Calculated properties

LAK on r2SCAN geometries gives an O atom (bonded to 3 Ga and 1 Zn; 2.85 Å from the defect) at an O vacancy holding two H (charge +2; as one H on metal and a hydroxyl; the missing O was bonded to 1 In, 1 Ga and 1 Zn; nearest metals Ga at 2.1 Å, Zn at 2.2 Å, In at 2.7 Å, Ga at 2.8 Å and Zn at 3.1 Å) in amorphous oxide with a metal composition of In:Ga:Zn = 1:4:1 (remark: such values missed their lab check; a learned potential made the glass) a quadrupole coupling C_Q of ¹⁷O of 3.75 MHz.
PBE0-D3(BJ)/SMD//B3LYP-D4 gives the aqueous oxidation of the Si-H bond of Si(SiH3)(CH3)(OH)-H (a cluster model of silicon with carbon) by peracetic acid (3 further explicit waters, etchant at 1 mol/L, multistep oxidation) (remark: this method missed its lab check; in ωB97M-V/SMD it lies below a neighboring minimum, so is no barrier from that side) a Gibbs energy of the second transition state relative to the separated reactants (2 H transfers, 25 °C) of 76.7 kJ/mol.
RPBE ΔSCF on r2SCAN+rVV10 geometries gives an O atom (bonded to 3 Ir of the surface) of the adsorbed product of the step MoO2Cl2 → MoOCl2* + O* on bare Ir(111) surface (coverage 0.98 × 10¹⁴ cm⁻²) (remark: its lab check passed, but had no case like this; the product may have lower forms) a core-level O 1s binding energy (from the Fermi level, calibrated to one measured line) of 530.25 eV.
HSE06 hybrid DFT predicts that Mg substituting for Ga adjacent to Li substituting for Ga in GaN (spin-polarized, total moment 2 μB at charge state +1 and 1 μB at charge state 0) (remark: the same atoms are lower as another defect; such energies were too low in their lab check) has a vertical emission energy if radiative (electron capture at charge +1) of 1.61 eV and a vertical photoionization energy (hole release from charge +1) of 1.60 eV.